Simulation summary

r²SCAN+rVV10 gives a 2D sheet of HfZrTaS6 a density of electronic states g(E) within roughly 0.4 eV on either side of the Fermi level of 0.380 states/eV per atom.